Simulation summary

crystal & symmetry & system & method & remark & result \\
\hline
low-density amorphous InGaZnO$_4$ (4.75 g/cm³) & - & Zn atom (bonded to 5 O; 2.43 Å from the defect) at interstitial H (charge +1; as a hydroxyl; nearest metals Zn at 2.3 Å, Zn at 2.4 Å, In at 2.6 Å, Zn at 2.7 Å and Ga at 2.9 Å) & LAK on r2SCAN geometries & such values missed their lab check; a learned potential made the glass & QCC C_Q for Zn-67 -16.5 MHz \\
gas-phase dissociative electron attachment e⁻ + BCl(NEtMe) → BCl⁻ + NEtMe & - & - & B2GP-PLYP-D3(BJ)//ωB97X-D3(BJ) & not checked against measurements & thermochemical threshold at 0 K 3.82 eV \\
LaPt$_2$Si$_2$ & P4/nmm, No. 129 & structure optimized with r2SCAN & DFT-PBEsol & - & ρλ along the a axis at constant λ 9.88 ×10⁻¹⁶ Ω m²; ρ₀λ product along c (constant mean free path approximation) 30.1 ×10⁻¹⁶ Ω m²; resistivity-mean free path product ρλ in the constant-λ approximation (from the orientationally averaged conductivity) 12.7 ×10⁻¹⁶ Ω m² \\
Nb substituting for Al in amorphous Al$_2$O$_3$ sandwiched between Mo(110) electrodes & - & interface 1, 2.4 Å from the electrode's outer plane, site bound to 4 O, 8.9×10¹³ /cm² & hybrid DFT (HSE06) & one site in one model; includes another atom's leaving its site; includes a wider rearrangement of the stack; a hybrid's energy for a metal is a doubtful reference; not checked against measurements & formation energy at the electrode's Fermi level (against bcc Nb and fcc Al) 0.84 eV \\
O$_3$(ads) on TiN(111) with oxygen termination (1 ML, next nitrogen sites) and an H:O ratio of 1:3 in the terminating layer, H being bound to O & - & 1.08 intact molecules per nm² & vdW-DF2 & not checked against measurements; an idealized termination; at best metastable, as a reacted form is lower in r2SCAN+rVV10; a bond of the surface opens & adsorption energy, negative when adsorption is favourable -4.14 eV \\
the reaction MoF* + H* → Mo* + HF* on Si-terminated Mo3Si(110) & - & - & r2SCAN+rVV10//rev-vdW-DF2 & this method puts whole depositions too far uphill & reaction energy for separately adsorbed reactants and products 1.58 eV \\
antipolar Pbca phase of ZrO$_2$ with Ba substituted on 9.38% of the cation sites and 4.69% of the O sites vacant for charge compensation & - & stress-free, Zr$_{29}$Ba$_3$O$_{61}$ SQS supercell, one configuration & DFT (r2SCAN) & not checked against measurements & shortest pseudocubic lattice parameter 5.086 Å; median of the three pseudocubic lattice parameters 5.211 Å; longest pseudocubic axis 5.308 Å \\
gas-phase ion-pair formation e⁻ + Al(dmae) → Al⁺ + dmae⁻ + e⁻ & - & dmae: 2-dimethylaminoethoxo & B2GP-PLYP-D3(BJ)//ωB97X-D3(BJ) & not checked against measurements & thermochemical threshold at 0 K 9.44 eV \\